Within r2SCAN + Landauer transport, H at the Σ3 (112) symmetric tilt boundary with a [1$\bar{1}$0] tilt axis in fcc iridium (interstitial, 5.52 solute atoms per nm²) (remark: this method missed its lab check on pure metals' clean boundaries; may not be converged) is found to have a specific resistance added to the clean boundary's of -0.052 fΩ m², a specific resistance of 0.523 fΩ m², a mean electron reflection probability of 51.1 % and a Landauer conductance per area of 0.9776 ×10¹⁵ S/m². A surface O atom (bonded to Ru, and to W of the adsorbate; 1.0 Å above the adsorbate-free surface's top heavy atom) beside reacted WCl6 (split into Cl4W (on O and Ru) and 2 × Cl (on Ru)) on (2×2)-O_hcp/Ru(0001) at θ_O = 0.25 (coverage 0.99 per nm²) was studied in r2SCAN ΔSCF on r2SCAN+rVV10 geometries (remark: its lab check passed, but had no case like this; other products may be lower), where its core-level O 1s binding energy (from the Fermi level, calibrated to one measured line) equals 530.48 eV.